| Compound | Space group | Functional | Resistivity times mean free path along worst axis [×10⁻¹⁶ Ω m²] |
|---|---|---|---|
| rhombohedral Al2 Ca1 Ge2 Li2 | #166 | DFT-r2SCAN | 97.7 |
| Sc2Pd4ZnSn | R-3m | DFT-r2SCAN | 23.8 |
| Y2RuIn | P4/mmm | DFT-r2SCAN | 21.2 |
| V4MoSn | P4/mmm | DFT-r2SCAN | 52.0 |
| monoclinic B1 Co2 Zn1 | #12 | DFT-r2SCAN | 31.3 |
| Chevrel-phase CuMo₃S₄ | #2 | DFT-r2SCAN | 38.0 |
| orthorhombic In2 La5 Pt1 | #55 | DFT-r2SCAN | 35.7 |
| tetragonal Mg4 Pt5 Zr1 | #123 | DFT-r2SCAN | 15.3 |